DFT results

With PBEsol, we obtain for LiCu₃AgZn₄ (Imm2) a heat of formation of -0.08 eV per atom.
Calculations on Hf₂B₃C (Imm2) with PBEsol yield an atomic volume of 9.4 Å³ per atom.